Computed values

Task: estimate the rev-vdW-DF2 result for an ordered monolayer of the alcohol C12H26O (R-OH → RO* + ½ H2, R = dodecyl) on adsorbate-free Mo(110) surface (3.58 molecules per square nanometre, with 1 in the computational cell).
Answer: N_gauche in the tails 0 per cell, mean number of surface anchoring bonds 3 per molecule and mean d(O_mol–Mo_surf) 2.20 Å

Q: What does optB88-vdW//rev-vdW-DF2 give for the elementary step CH2C* → CH2* + C* on the silicon-terminated (011) surface of PtSi (indexed with b < a < c) (remark: the same calculation in rev-vdW-DF2 missed its lab check; the surface itself rearranges)?
A: The activation energy (Ea) relative to the adsorbed reactant state is 2.50 eV.

Task: estimate the rev-vdW-DF2 result for the band of the antisymmetric Hf-O stretch of OH bonded to two Hf (mixed with the skeletal bend at Hf bonded to seven O; one mode per cell) at the reacting site after the step O-H* + HfI4 → O-HfI3* + HI on hydroxylated monoclinic HfO2(-111), with 2.3 terminal OH and 2.3 bridging OH per nm² (1.3 nm² cell) (remark: not checked against measurements; the product may have lower forms; less sure, as it couples to atoms that were held).
Answer: integrated IR absorption intensity per cell, polarised along the surface normal 1.2 km/mol

Q: What does PBE0-D3(BJ) give for the gas-phase reaction Zr(OMe)4 → ZrH(OMe)3 + HCHO (remark: not checked against measurements; the saddle lies below the separated products)?
A: The one-step enthalpic barrier at 298 K is 240.2 kJ mol⁻¹ and the entropy of activation at 298 K and 1 bar (one step) is 12 J/(mol K).

Task: estimate the PBEsol + Landauer transport result for Cl at the Σ9 (221)[1-10] symmetric tilt grain boundary in fcc Ir (substituting for Ir, 1.13 solute atoms per nm²) (remark: the same calculation in r2SCAN missed its lab check on pure metals' clean boundaries; may not be converged).
Answer: RA_doped − RA_clean 0.049 fΩ m², AR 0.659 fΩ m², ⟨R⟩, average electron reflection probability 56.6 % and area-normalised Landauer conductance, G/A 0.8583 ×10¹⁵ S/m²

Task: estimate the HSE06 ΔSCF on r2SCAN+rVV10 geometries result for an N atom (in C2H7AlN; bonded to 2 H and Al; accepting an H bond from O) of the adsorbed product of the step O-AlEt2* + NH3 → O-AlEt(NH2)* + C2H6 (earlier: AlEt3 monomer binds at O-H and loses Et as C2H6) on α-cristobalite SiO2(101) slab with single (Q3) silanols at a coverage of 4.9 nm⁻² (surface coverage 0.61 nm⁻²) (remark: its lab check passed, but had no case like this; the product may have lower forms).
Answer: binding energy Eb of the nitrogen 1s level with respect to the vacuum level of the surface without adsorbates (calibrated to one measured line) 403.90 eV

Q: What does r2SCAN give for an O atom (bonded to 2 In and 1 Zn; 3.47 Å from the defect) at interstitial H (charge -1; as H on metal; nearest metals Zn at 1.6 Å, Zn at 1.7 Å, Zn at 3.0 Å, Ga at 3.1 Å and Zn at 3.2 Å) in amorphous InGaZnO4 (remark: such values missed their lab check; a learned potential made the glass; usually not the lowest form at this charge)?
A: The ¹⁷O quadrupolar coupling constant C_Q is 3.20 MHz and the η (EFG) is 0.27.

Q: What does r2SCAN on r2SCAN+rVV10 geometries give for an O atom (bonded to H and O, and to Ta of the surface) of intact adsorbed H2O2 on clean cubic TaN(100) in a distorted geometry (surface coverage 0.65 nm⁻²) (remark: the thin slab distorts; the surface is metastable, as it has a lower form; at best metastable, as a reacted form is lower)?
A: The Bader atomic charge q(O) in the electronic ground state is -0.73 e, the Bader charge of O with the core hole (hole charge included) is -0.62 e and the adsorbate Bader electron gain in the core-hole state (overstates charge transfer) is 0.93.

Q: What does r2SCAN+rVV10 give for the etch step *CuI + *I → CuI2(g) (the Cu is an adatom, and takes I from the terrace) on I-covered Cu(111) (1.1 I atoms per nm² on the terrace) (0.88 nm² surface cell) (remark: not checked against measurements)?
A: The reaction barrier is 0.08 eV and the reverse barrier from the adsorbed products is 0.25 eV.

Q: What does transition-state theory on r2SCAN+rVV10 give for the reaction Si-H* + HfCl4 → Si-Cl* + HfHCl3 on 4H-SiC(0001), with one H on each top Si atom (0.98 nm² cell, gas at 10 Pa) (remark: this method missed its lab check on sticking probabilities; on the hexagonally stacked one of this polytype's two terraces; other bonds change too)?
A: The base-10 logarithm of the reverse rate coefficient in s⁻¹ at 250 °C is 8.0.

Q: What does LDA on r2SCAN geometries give for the I3 (T2) fault on the (0001) plane of GaN (gallium(III) nitride) (P6_3mc, no. 186)?
A: The electron potential-energy step across the fault, towards the cation face is -0.173 eV.

Task: estimate the ωB97M-V//r2SCAN+rVV10 result for the reaction La(SCH3)* + 2 F* → La vacancy + LaF2(SCH3)(g) at a top La atom (originally bonded to 9 F) on LaF3(0001) (1.33 nm² cell) (remark: not checked against measurements).
Answer: etch product desorption energy 6.84 eV